Computed values

According to DFT-r2SCAN, a freestanding sheet of MoTe4Br (space group P-1, no. 2) (2-layer slab) has a theoretical electronic band gap of 1.2 eV. At the PET-OMat-S+D3(BJ) (machine-learned potential) level, a neutral Ge-on-Sn antisite in Zn2SnGeO6 (space group R3) (40-atom cell, from the pure elements) shows an E_f of 0.0 eV. According to r2SCAN+D3(BJ), an In atom occupying a Mo lattice site (site 1 of 2) in WMo3Se8 (space group P-6m2, no. 187) (1 in every 9 substituted) (remark: doubtful: the moment doesn't fit the electron count, so bands are partly filled on this k-mesh) has a theoretical HOMO-LUMO gap of 0.000 eV. At the DFT-PBEsol level, an ilmenite-type CaSnO3(0001) slab (film thickness 20.3 Å) shows a surface energy σ of 0.9 J m-2.